## clean Ru(0001) surface, reaction [C4H7O]* + HfI4 → I* + [C4H7O]HfI3* at a full inhibitor layer of butanal (bound by butanal → C4H7O* + ½ H2; 3.8 per nm²), 1.57 nm² surface unit cell
optB88-vdW//r2SCAN+rVV10 results
remark: not checked against measurements
reaction energy from the separated reactants to the adsorbed products: -1.68 eV

## dissociation of adsorbed CH3NC into adsorbed CH2NC and H on Mo(110)
RPBE//rev-vdW-DF2 results
remark: not checked against measurements
reaction energy relative to isolated adsorbed species, without coadsorbate interactions: 0.19 eV